Compound & Space group & Theory & Calculated Eg [eV] \\
\hline
CsTlBa2V2O8 & P21 & HSE06 hybrid DFT & 5.0 \\
BaMg2Bi2 & P-3m1, no. 164 & HSE06 hybrid DFT & 1.1 \\
CoIrSb6 & Pn-3 & HSE06 hybrid DFT & 0.4 \\
Cs2WO2Cl2F2 & Imm2 & HSE06 hybrid DFT & 5.2 \\
Zn2W3O8 & R3m, no. 160 & r2SCAN+U & 1.9 \\
RbKPdP2 & Cmc2_1, no. 36 & TASK & 0.6 \\
Li2In3Sn3 & Imm2, no. 44 & r2SCAN meta-GGA & 0.0 \\
NaTlZn3O4 & P2_1/c, no. 14 & r2SCAN meta-GGA & 2.3 \\
CsHgGaTe3 & C2/c & HSE06 hybrid DFT & 1.7 \\
BeAlCrSe4 & Imma, no. 74 & HSE06 hybrid DFT & 1.7 \\
ZnAl2GeSb4 & Pmn2_1, no. 31 & HSE06 hybrid DFT & 0.7 \\
Bi2Te & P-3m1, no. 164 & r2SCAN+D4 & 0.3 \\